First-principles data

According to rev-vdW-DF2, the reaction Rh(MeCp)(chd)* → Rh(MeCp)* + chd* on Rh(111) (chd: 1,3-cyclohexadiene) (remark: this method missed its lab check; the saddle is mainly another motion than the bond's breaking) has a forward activation barrier from the adsorbed reactant of 0.96 eV and a transition-state energy referenced to the vapor-phase reactant of -0.39 eV.